We ran DFT (r2SCAN) on Fe$_5$Sb$_2$As$_2$ [No. 44] and found that its average distance from As to its 7 nearest neighbors is 2.603 Å.